Computed values

monoclinic HfO2, substitutional boron impurity at the hafnium site (B_{Hf}), charge 0, spin 1/2, about C1 symmetry, nucleus: O with 3 Hf at 2.11 to 2.23 Å and 1 O at 2.19 Å, with the most spin | DFT-HSE06 | ¹⁷O Fermi contact term: -38.5 MHz | axial component of the ¹⁷O hyperfine tensor, (A∥ − A_iso)/2: -104 MHz | ¹⁷O CQ: -10.8 MHz | asymmetry of the EFG tensor: 0.09 | N↑ − N↓ in the atom's Voronoi cell: 0.663 electrons | s-projected spin magnetization within the atom's PAW sphere: 0.010 electrons
m-ZrO2, hydrogen-carbon pair (H_{i}–C_{O}), charge 0, spin 1/2, on the O site with 3 Zr at a mean 2.09 Å, about C1 symmetry, nucleus: O with 3 Zr at 2.06 to 2.16 Å, 2.9 Å from the atom with the most spin | DFT-HSE06 (remark: this charge is never the stable one) | ¹⁷O Fermi contact term: -9.72 MHz | axial component of the ¹⁷O hyperfine tensor, (A∥ − A_iso)/2: -4.51 MHz | ¹⁷O CQ: -0.66 MHz | asymmetry of the EFG tensor: 0.58 | N↑ − N↓ in the atom's Voronoi cell: 0.031 electrons | s-projected spin magnetization within the atom's PAW sphere: 0.001 electrons
alpha-quartz SiO2 [P3221], Sn on Si's site next to interstitial O, charge +2, spin 1, about C1 symmetry, nucleus: O with 2 Si at 1.57 to 1.65 Å, 3.43 Å from the atom with the most spin | r2SCAN on HSE06 geometries (remark: in a test radical the isotropic part was over 25% off the all-electron value) | ¹⁷O Fermi contact term: -4.63 MHz | axial component of the ¹⁷O hyperfine tensor, (A∥ − A_iso)/2: -1.96 MHz
4H-SiC [P63mc], O on C's site next to P on Si's site, 4H polytype, charge +2, spin 1/2, on the hexagonal site of C and the quasi-cubic site of Si, about Cs symmetry, nucleus: O with 3 Si at 1.84 Å, part of the defect, 2.62 Å from the atom with the most spin | DD-PBE0 on HSE06 geometries | ¹⁷O Fermi contact term: -92.7 MHz | axial component of the ¹⁷O hyperfine tensor, (A∥ − A_iso)/2: -9.69 MHz | ¹⁷O CQ: 6.09 MHz | N↑ − N↓ in the atom's Voronoi cell: 0.085 electrons
β-Ga2O3 [C2/m], F on O's site next to a vacancy of Ga, charge +1, spin 3/2, on the Ga site with 4 O at a mean 1.84 Å and the O site with 3 Ga at a mean 1.91 Å, about Cs symmetry, nucleus: O with 2 Ga at 1.87 to 1.99 Å, with the most spin, mean of 2 alike | PBEsol on HSE06 geometries (remark: the ground state is unsure) | ¹⁷O Fermi contact term: -10.6 MHz | axial component of the ¹⁷O hyperfine tensor, (A∥ − A_iso)/2: -34.2 MHz | ¹⁷O CQ: -9.14 MHz | N↑ − N↓ in the atom's Voronoi cell: 0.746 electrons
bixbyite In2O3 [Ia-3], Ga on In's site, charge +1, spin 1/2, on the In site with 6 O at a mean 2.18 Å, about C1 symmetry, nucleus: O with 4 In at 2.12 to 2.32 Å, 2.69 Å from the atom with the most spin | DFT-HSE06 | ¹⁷O Fermi contact term: -15.3 MHz | axial component of the ¹⁷O hyperfine tensor, (A∥ − A_iso)/2: -21.6 MHz | ¹⁷O CQ: -2.30 MHz | asymmetry of the EFG tensor: 0.20 | N↑ − N↓ in the atom's Voronoi cell: 0.124 electrons | s-projected spin magnetization within the atom's PAW sphere: 0.003 electrons
MgO [Fm-3m], vacancy of Mg, charge -1, spin 1/2, about C4v symmetry, nucleus: O with 6 Mg at 2.08 to 2.15 Å, 2.93 Å from the atom with the most spin, mean of 4 alike | DD-PBE0 on HSE06 geometries (remark: HSE06, which gave the structure, may spread the hole too far) | ¹⁷O Fermi contact term: -2.53 MHz | axial component of the ¹⁷O hyperfine tensor, (A∥ − A_iso)/2: -4.17 MHz | ¹⁷O CQ: -0.64 MHz | N↑ − N↓ in the atom's Voronoi cell: 0.022 electrons
InGaZnO4 [No. 10], vacancy-hafnium pair (V_{Zn}–Hf_{In}), Ga and Zn ordered in rows, charge 0, spin 1/2, on the In site with 6 O at a mean 2.19 Å, about C1 symmetry, nucleus: O with 1 Hf at 2.00 Å and 2 In at 2.11 Å, 3.06 Å from the atom with the most spin | DD-PBE0 on HSE06 geometries (remark: this charge is never the stable one) | ¹⁷O Fermi contact term: -6.44 MHz | axial component of the ¹⁷O hyperfine tensor, (A∥ − A_iso)/2: -4.10 MHz | N↑ − N↓ in the atom's Voronoi cell: 0.022 electrons